Computed values

[r2SCAN] SnTaHfB3 (space group Cmcm), (010) face: work function Φ = 4.98 eV
[r2SCAN] Nb6O (space group P-1), (111) face: work function Φ = 3.45 eV
[r2SCAN] Pd6Ac2Si (space group P-3m1), (01-12) face: work function Φ = 3.26 eV
[r2SCAN] Hf3GeN (space group Cmcm), (130) face: work function Φ = 3.90 eV